Simulation summary

formula & space group & method & remark & result \\
\hline
I4/mcm W5Si3(100) on I-42d SiO2(001) & - & r²SCAN+rVV10 & this method failed a lab check: work of separation & work of separation (WoS) 0.996 J/m2 \\
R-3 ZnTiO3(0001) on P63mc CdSe(0001)B, fit 2 & - & r²SCAN+rVV10 with HSE06 band edges & - & valence band offset E$_v$(film) − E$_v$(substrate) -1.38 eV; conduction band offset E$_c$(film) − E$_c$(substrate) 1.92 eV \\
I4/mcm Mo5Ge3(110) on Fddd TiSi2(010), fit 2 & - & r²SCAN+rVV10 & - & work of separation (WoS) 3.76 J/m2; closest atomic contact across the interface 2.35 angstrom; contact potential difference (CPD) 0.245 eV \\
Sr$_3$MgO & Pm-3m & r²SCAN+rVV10 & - & relative mass increase Δm/m$_0$ for the first Mg uptake step 24.1 % \\
Pnma SnS(100) on R-3m Bi2Se3(0001) & - & r²SCAN+rVV10 & - & work of separation (WoS) 0.295 J/m2; closest atomic contact across the interface 3.32 angstrom; interface dipole barrier -0.115 eV \\
A15 W(100)/TiTc(100) junction & - & r²SCAN+rVV10 & - & work of separation (WoS) 5.95 J/m2; closest atomic contact across the interface 2.52 angstrom; contact potential difference (CPD) 0.964 eV \\
I4/mcm CuAl2(110) on Fm-3m HfO2(111) & - & r²SCAN+rVV10 & - & closest atomic contact across the interface 1.82 angstrom; interface dipole barrier 1.22 eV \\
Re(0001) in contact with Ta$_2$O$_5$(110) (B-type pentoxide type) & - & r²SCAN+rVV10 with HSE06 band edges & - & E$_c$ − E$_F$ at the interface 1.64 eV \\